Simulation summary

At the DFT-PBEsol level, Mn4Si7 [P-4c2] (-1.6% uniaxial strain along [001]) (remark: doubtful) shows a direction-averaged optical dielectric constant of 25.82 and a long-wavelength index of refraction (isotropic average) of 5.081.

At the DFT-PBEsol level, half-Heusler NbIrGe [F-43m] (remark: doubtful) shows a direction-averaged optical dielectric constant of 21.58 and a long-wavelength index of refraction (isotropic average) of 4.645.

At the DFT-PBEsol level, Rb2SnClBr5 [I4mm] (remark: doubtful) shows a direction-averaged optical dielectric constant of 3.513 and a long-wavelength index of refraction (isotropic average) of 1.874.

At the DFT-PBEsol level, Ba2AgAuTe2F2 [P-4m2] (remark: doubtful) shows a direction-averaged optical dielectric constant of 7.763 and a long-wavelength index of refraction (isotropic average) of 2.786.

According to DFT-PBEsol, KO2I [C2/c] (remark: doubtful) has a direction-averaged optical dielectric constant of 3.678 and a long-wavelength index of refraction (isotropic average) of 1.918.

According to DFT-PBEsol, NaAcFeH6 [P3m1] (remark: doubtful) has a direction-averaged optical dielectric constant of 7.146 and a long-wavelength index of refraction (isotropic average) of 2.673.

At the DFT-PBEsol level, ordered AlP0.2As0.6Sb0.2 [Imm2] (remark: doubtful) shows a direction-averaged optical dielectric constant of 9.873 and a long-wavelength index of refraction (isotropic average) of 3.142.

At the HLE16 level, RbIBr6 [R-3m] (remark: doubtful) shows a direction-averaged optical dielectric constant of 12.52 and a long-wavelength index of refraction (isotropic average) of 3.539.

According to DFT-PBEsol, CuAu-ordered Ga2PAs [P-4m2] (+2% biaxial strain in the (001) plane, other dimensions held) (remark: doubtful: the k-mesh, or the interpolation on it, may be too coarse) has a direction-averaged optical dielectric constant of 13.36.

At the r2SCAN+D3(BJ)-ATM level, Cs2PoI6 [Fm-3m] shows a direction-averaged optical dielectric constant of 4.704, a long-wavelength index of refraction (isotropic average) of 2.169 and a birefringence (ne − no) of 0.000.

According to DFT-PBEsol, Hg2Mg5S7 [I-4m2] (remark: doubtful) has a direction-averaged optical dielectric constant of 5.490 and a long-wavelength index of refraction (isotropic average) of 2.343.

According to DFT-PBEsol, NaBiS2 [R-3m] (started as P-3m1) has a direction-averaged optical dielectric constant of 8.649 and a long-wavelength index of refraction (isotropic average) of 2.941.

According to DFT-PBEsol, MgZn2O3 [I-4m2] (+2% biaxial strain in the (110) plane) (remark: doubtful) has a direction-averaged optical dielectric constant of 4.253 and a long-wavelength index of refraction (isotropic average) of 2.062.

According to r2SCAN+D3(BJ), C4H7I2NS2 [Cc] has a direction-averaged optical dielectric constant of 3.586 and a long-wavelength index of refraction (isotropic average) of 1.894.

At the SG4 level, Cd2SnO4 [Fddd] (remark: doubtful) shows a direction-averaged optical dielectric constant of 6.219 and a long-wavelength index of refraction (isotropic average) of 2.494.

According to DFT-PBEsol, BaSrAgP [F-43m] (remark: doubtful) has a direction-averaged optical dielectric constant of 29.79 and a long-wavelength index of refraction (isotropic average) of 5.458.

At the DFT-PBEsol level, hexagonal SrNiO3 [P6_3/mmc] (remark: doubtful) shows a direction-averaged optical dielectric constant of 6.636 and a long-wavelength index of refraction (isotropic average) of 2.576.

According to DFT-PBEsol, Sr2BiI [R-3m] (remark: doubtful) has a direction-averaged optical dielectric constant of 7.594 and a long-wavelength index of refraction (isotropic average) of 2.756.

According to DFT-PBEsol, ordered Cd0.75Zn0.25Te [P-43m] (remark: doubtful) has a direction-averaged optical dielectric constant of 9.554 and a long-wavelength index of refraction (isotropic average) of 3.091.

According to DFT-PBEsol, InBN2 [R3m] (remark: doubtful) has a direction-averaged optical dielectric constant of 7.998 and a long-wavelength index of refraction (isotropic average) of 2.828.

According to DFT-PBEsol, CaPb2S3 [P-3m1] (remark: doubtful) has a direction-averaged optical dielectric constant of 9.744 and a long-wavelength index of refraction (isotropic average) of 3.122.

According to DFT-PBEsol, K2Ta2Se3S [P3m1] (remark: doubtful) has a direction-averaged optical dielectric constant of 11.05 and a long-wavelength index of refraction (isotropic average) of 3.324.

According to DFT-PBEsol, RbBaHgBi [F-43m] (remark: doubtful) has a direction-averaged optical dielectric constant of 19.82 and a long-wavelength index of refraction (isotropic average) of 4.452.

At the AK13 level, Fr2KInCl6 [Fm-3m] shows a direction-averaged optical dielectric constant of 2.325, a photon energy at which the absorption coefficient reaches 10 μm⁻¹ of 5.389 eV, a R at 589 nm of 4.987 %, a real part of the complex refractive index at 589 nm of 1.575, a k (589 nm) of 0.000 and a real part of the complex refractive index at 193 nm of 1.894.

At the DFT (LDA) level, AgNCO [R3m] shows a direction-averaged optical dielectric constant of 3.470, a long-wavelength index of refraction (isotropic average) of 1.863 and a birefringence (ne − no) of 0.402.

According to DFT-PBEsol, ordered Hf0.5Zr0.5OSe [Pmm2] (at 8 GPa) (remark: doubtful) has a direction-averaged optical dielectric constant of 11.24 and a long-wavelength index of refraction (isotropic average) of 3.353.

At the DFT-PBEsol level, Ba3SnO4 [Pmm2] (remark: doubtful) shows a direction-averaged optical dielectric constant of 5.885 and a long-wavelength index of refraction (isotropic average) of 2.426.

According to DFT-PBEsol, ordered Mg0.75Zn0.25S0.25Te0.25Se0.5 [Amm2] (remark: doubtful) has a direction-averaged optical dielectric constant of 5.599 and a long-wavelength index of refraction (isotropic average) of 2.366.

According to DFT-PBEsol, ordered Ga0.2Al0.8Sb0.4As0.6 [I-4m2] (remark: doubtful) has a direction-averaged optical dielectric constant of 11.94 and a long-wavelength index of refraction (isotropic average) of 3.456.

At the DFT-PBEsol level, RaAgSF [P4/nmm] (remark: doubtful) shows a direction-averaged optical dielectric constant of 5.412 and a long-wavelength index of refraction (isotropic average) of 2.326.

At the DFT-PBEsol level, CsBH2F2 [P-4m2] (Pmm2 order with 67% unlike pairs) shows a direction-averaged optical dielectric constant of 2.128, a long-wavelength index of refraction (isotropic average) of 1.459 and a birefringence (ne − no) of -0.004.

According to N12, MgZnSSe [Pm] (+1.6% biaxial strain in the (001) plane) has a direction-averaged optical dielectric constant of 5.143 and a long-wavelength index of refraction (isotropic average) of 2.268.